Computed values

We ran r²SCAN+rVV10 on CHfNTi₃ in Amm2, orthorhombic (-3% uniaxial strain along [100]) and found that its density of states within about 0.2 eV of the Fermi energy is 0.498 states/eV per atom.

We ran r²SCAN+rVV10 on ZrTi4N5 in Immm (at 3 GPa) and found that its density of states within about 0.2 eV of the Fermi energy is 0.381 states/eV per atom.

When IrRu₄W in Amm2, orthorhombic is calculated with revTPSS, the density of states within about 0.2 eV of the Fermi energy is 0.815 states/eV per atom.

When NNb in P6₃mc, hexagonal is calculated with LDA (VWN), the density of states within about 0.2 eV of the Fermi energy is 0.297 states/eV per atom and the Fermi velocity averaged over the Fermi surface is 3.136 10⁵ m/s.

We ran PBEsol on N₃NbTa₂ in P6̄, hexagonal (+0.5% biaxial strain in the (10-10) plane) (remark: doubtful) and found that its density of states within about 0.2 eV of the Fermi energy is 0.107 states/eV per atom.

We ran TPSS on MoN₂Zr in R3̄m, rhombohedral and found that its density of states within about 0.2 eV of the Fermi energy is 0.520 states/eV per atom and its Fermi velocity averaged over the Fermi surface is 4.824 10⁵ m/s.

We ran SCAN on Al₃Cu₂Rh in Fmm2, orthorhombic and found that its density of states within about 0.2 eV of the Fermi energy is 0.355 states/eV per atom.

We ran PBEsol on BiErNi in F4̄3m, cubic (on the lattice of ScNiBi) (remark: doubtful) and found that its density of states within about 0.2 eV of the Fermi energy is 1.549 states/eV per atom and its spin polarization near E_F is -83.73 %.

We ran optB88-vdW on CNbSiW in R3m, rhombohedral and found that its density of states within about 0.2 eV of the Fermi energy is 0.777 states/eV per atom and its Fermi velocity averaged over the Fermi surface is 3.841 10⁵ m/s.

We ran GFN1-xTB (tight binding) on a 2D sheet of MoNbS₂Se₂ and found that its density of states within about 0.2 eV of the Fermi energy is 0.726 states/eV per atom.

We ran r2SCAN on Ag₅Cu₂In₃ in Pm, monoclinic (at 1.5 GPa) and found that its density of states within about 0.2 eV of the Fermi energy is 0.299 states/eV per atom.

When AgAu₃In₂ in C2/m, monoclinic (at 2 GPa) is calculated with PBEsol, the density of states within about 0.2 eV of the Fermi energy is 0.276 states/eV per atom.

We ran LDA on MgSnSe2 in P4/mmm and found that its density of states within about 0.2 eV of the Fermi energy is 0.088 states/eV per atom.

When δ-HfN is calculated with LDA, the density of states within about 0.2 eV of the Fermi energy is 0.292 states/eV per atom and the Fermi velocity averaged over the Fermi surface is 11.26 10⁵ m/s.

We ran PBE on WIrAl3 in I4mm and found that its density of states within about 0.2 eV of the Fermi energy is 0.705 states/eV per atom.

When BeFeNi2 in P4/mmm (+0.75% biaxial strain in the (001) plane) is calculated with optB88-vdW, the density of states within about 0.2 eV of the Fermi energy is 0.534 states/eV per atom, the spin polarization near E_F is -22.99 % and the maximum atom-resolved spin moment is 2.642 μB.

We ran PBE on NbO₆Pb₂Zr in P4mm, tetragonal and found that its density of states within about 0.2 eV of the Fermi energy is 0.271 states/eV per atom.

We ran LDA on RbLaIrO4 in I4mm and found that its density of states within about 0.2 eV of the Fermi energy is 0.591 states/eV per atom.

When NaFe2As2 in I4/mmm is calculated with PBEsol, the density of states within about 0.2 eV of the Fermi energy is 0.782 states/eV per atom, the spin polarization near E_F is -27.97 % and the maximum atom-resolved spin moment is 1.393 μB.

When La2TiFeO6 in P4/mmm is calculated with PBEsol, the density of states within about 0.2 eV of the Fermi energy is 0.395 states/eV per atom and the spin polarization near E_F is -59.54 %.

When ordered HgTe₀.₅S₀.₅ in P4/mmm, tetragonal (at 1 GPa) is calculated with revPBE, the density of states within about 0.2 eV of the Fermi energy is 0.436 states/eV per atom and the Fermi velocity averaged over the Fermi surface is 6.943 10⁵ m/s.

When HfMoN2 in P-3m1 (-2% biaxial strain in the (10-10) plane) is calculated with PBE, the density of states within about 0.2 eV of the Fermi energy is 0.304 states/eV per atom, the strain energy per atom is 18.23 meV per atom and the mean in-plane normal stress in the tension-positive convention is -13.35 GPa.

When ordered PtSi₀.₂₅Ge₀.₇₅ in Pm, monoclinic is calculated with r2SCAN, the density of states within about 0.2 eV of the Fermi energy is 0.234 states/eV per atom.

We ran r2SCAN on InLiSn in P6₃/mmc, hexagonal (remark: doubtful) and found that its density of states within about 0.2 eV of the Fermi energy is 0.315 states/eV per atom.

When Ru₂Si in P6₃/mmc, hexagonal is calculated with PBE, the density of states within about 0.2 eV of the Fermi energy is 1.280 states/eV per atom, the spin polarization near E_F is -17.10 % and the maximum atom-resolved spin moment is 0.465 μB.

When Cl₆Li₃W in Fm3̄m, cubic is calculated with PBEsol, the density of states within about 0.2 eV of the Fermi energy is 0.874 states/eV per atom.

We ran PBEsol on Co₂Fe₃Ni in Cmmm, orthorhombic and found that its density of states within about 0.2 eV of the Fermi energy is 0.937 states/eV per atom, its spin polarization near E_F is -69.74 % and its maximum atom-resolved spin moment is 2.656 μB.

When Ge3Sn2C3 in P3m1 is calculated with rev-vdW-DF2, the density of states within about 0.2 eV of the Fermi energy is 0.316 states/eV per atom.

We ran LDA on CsYNi4As4 in C2/m and found that its density of states within about 0.2 eV of the Fermi energy is 0.604 states/eV per atom.

When TiWNbC2 in R3m is calculated with r2SCAN, the density of states within about 0.2 eV of the Fermi energy is 0.343 states/eV per atom.

When AlC₂CdTi₄ in P6̄m2, hexagonal is calculated with PBEsol, the density of states within about 0.2 eV of the Fermi energy is 0.537 states/eV per atom.

When CsCo2As2 in I4/mmm is calculated with PBEsol, the density of states within about 0.2 eV of the Fermi energy is 0.419 states/eV per atom.